Simulation summary

With PBEsol, we obtain for Si: the Si(001) surface with 2 C and 1 O added, structure 4b5051 an energy from the start of -1.85 eV.